Task: estimate the HSE06 result for Ti2TaGe6 [C222].
Answer: density of states within about 0.2 eV of the Fermi level 0.262 states/eV per atom

Task: estimate the SCAN+rVV10 result for Cl at the O position (next to 1 Ir and 1 W) in IrNbO9W [P3, #143] (site fraction 1/27) (remark: doubtful: it includes the strain energy of another functional's geometry).
Answer: substitution energy 0.43 eV